{"formula": "Ca2MgO3", "sg": "Immm", "xc": "CAM-B3LYP", "calculated band gap [eV]": 9.11}
{"formula": "Cu3Ni4Ge2 (copper nickel germanide)", "sg": "No. 164", "xc": "LDA", "calculated band gap [eV]": 0.00}
{"formula": "aluminum orthoniobate (AlNbO4)", "sg": "No. 109", "case": "keeping the GaNbO4 lattice", "xc": "HSE", "calculated band gap [eV]": 3.59}
{"formula": "CaC2-type yttrium dicarbide", "case": "+1% uniaxial deformation along [110]", "xc": "N12", "calculated band gap [eV]": 0.00, "experiment": "unstrained YC2 (CaC2 type (C11a), body-centred tetragonal, I4/mmm): band gap = 0 eV (a metal, no gap)"}
{"formula": "LT-TiPtGe", "case": "under biaxial strain of +3% in the (110) plane, other dimensions fixed", "xc": "GW (G0W0 from PBE)", "calculated band gap [eV]": 1.05}
{"formula": "LiCaSeCl", "sg": "No. 160", "xc": "GGA-PBEsol", "calculated band gap [eV]": 2.95}
{"formula": "Be2CdHgTe4 (beryllium cadmium mercury telluride)", "sg": "No. 82", "xc": "r²SCAN", "calculated band gap [eV]": 1.55}
{"formula": "Mg-Ir-Mn-Cu compound Mg8Ir2MnCu", "sg": "No. 89", "xc": "HSE", "remark": "not the ground state", "calculated band gap [eV]": 0.00}